- TiO (001) covered by VH<sub>2</sub> (111): r2SCAN+rVV10 work of interfacial separation 1.96 J m-2, shortest nearest-neighbor distance across the interface 1.82 Å, ΔΦ (VH<sub>2</sub> relative to TiO) 1.67 eV
- t-HfO<sub>2</sub> (001)/Mg<sub>3</sub>NF<sub>3</sub> (100): r2SCAN+rVV10 with HSE06 band edges hole barrier from HfO<sub>2</sub> into Mg<sub>3</sub>NF<sub>3</sub> -2.55 eV, electron barrier from Mg<sub>3</sub>NF<sub>3</sub> into HfO<sub>2</sub> -1.72 eV
- Rh (111)/V-ended VB<sub>2</sub> (0001) stack: r2SCAN+rVV10 (remark: this method failed its lab check) work of separation (WoS) 6.14 J m-2, work of adhesion W<sub>ad</sub> (at most 2γ_metal) 5.34 J m-2, equilibrium contact angle 0 deg
- orthorhombic perovskite BaTiO<sub>3</sub> (100) covered by TaC (100): r2SCAN+rVV10 shortest nearest-neighbor distance across the interface 2.05 Å, interface dipole potential -0.52 eV
- Sb (0001)/ZnO (10−10) stack: r2SCAN+rVV10 with HSE06 band edges Schottky barrier Φ<sub>n</sub> 0.39 eV
- TiO<sub>2</sub> (101) (I4<sub>1</sub>/amd) covered by PtTe<sub>2</sub> (0001): r2SCAN+rVV10 (remark: this method failed a lab check: work of separation) work of interfacial separation 0.37 J m-2
- BeW/ZrO<sub>2</sub> gate stack: r2SCAN meta-GGA (remark: a learned potential made the glass) work function of the separated electrode 4.179 eV, ideal work of separation with unrelaxed surfaces 3.149 J m-2
- In<sub>0.25</sub>Al<sub>0.75</sub>As<sub>0.3125</sub>P<sub>0.6875</sub>/GaAs interface, (001) orientation, at the in-plane lattice constant of GaAs: HSE06+SOC electron barrier from In<sub>0.25</sub>Al<sub>0.75</sub>As<sub>0.3125</sub>P<sub>0.6875</sub> into GaAs -0.043 eV, hole barrier from In<sub>0.25</sub>Al<sub>0.75</sub>As<sub>0.3125</sub>P<sub>0.6875</sub> into GaAs -0.682 eV, calculated band gap E<sub>g</sub> of In<sub>0.25</sub>Al<sub>0.75</sub>As<sub>0.3125</sub>P<sub>0.6875</sub> 2.029 eV, calculated band gap E<sub>g</sub> of GaAs 1.304 eV
- HfRh3 on ZnSe(001): r2SCAN meta-GGA interface energy 0.48 J m-2
- CoAl (110)/Ta<sub>3</sub>N<sub>5</sub> (110) stack: r2SCAN+rVV10 (remark: this method failed its lab check) work of separation (WoS) 1.94 J m-2, work of adhesion W<sub>ad</sub> (at most 2γ_metal) 1.94 J m-2, equilibrium contact angle 106 deg
- Cmcm Fe3Al2Si4(021) on Fm-3m NaF(100): r2SCAN+rVV10 with HSE06 band edges (remark: this method failed a lab check: a barrier's change between two metals on one substrate) Schottky barrier Φ<sub>n</sub> 2.67 eV, Schottky barrier Φ<sub>p</sub> 6.17 eV
- largely disordered HfNi/HfO<sub>2</sub> gate stack, with 7 O/nm² at the interface: r2SCAN meta-GGA (remark: a learned potential made the glass) work function of the separated electrode 4.675 eV
- crystalline Al<sub>3</sub>V/ZrO<sub>2</sub> gate stack, with 4.5 O/nm² at the interface: r2SCAN meta-GGA (remark: a learned potential made the glass) work function of the separated electrode 4.308 eV, ideal work of separation with unrelaxed surfaces 2.968 J m-2
- Zr (0001)/ScN (001) stack: r2SCAN+rVV10 interfacial distance 2.30 Å
- HfH<sub>2</sub>/β-Ga<sub>2</sub>O<sub>3</sub> (010) stack: r2SCAN with HSE06 band edges (remark: this method failed its lab check) Schottky barrier Φ<sub>n</sub> 0.09 eV, Schottky barrier Φ<sub>p</sub> 4.10 eV
- Rh (111)/Li<sub>2</sub>CO<sub>3</sub> (001) stack: r2SCAN+rVV10 (remark: this method failed a lab check: a work of adhesion's change between two substrates) work of separation (WoS) 0.51 J m-2, work of adhesion W<sub>ad</sub> (at most 2γ_metal) 0.51 J m-2, equilibrium contact angle 144 deg